Computed values

β-Si3N4(0001) with 6.0 F and 6.0 NH per nm², ligand transfer F* + SiCl2(CH3)2 → Cl* + SiFCl(CH3)2, which hands Cl to a top Si atom (originally bonded to 3 N and 1 F), 1.50 nm² cell by r2SCAN+rVV10 => interatomic Cl-Si distance in the activated complex (bond made by the reaction) 2.36 Å, interatomic Si-F distance in the activated complex (bond made by the reaction) 1.72 Å, r(Si-Cl) at the TS, bond broken 2.52 Å, r(F-Si) at the TS, bond broken 2.11 Å, lower bound on the imaginary frequency of the first-order saddle point 118 cm^-1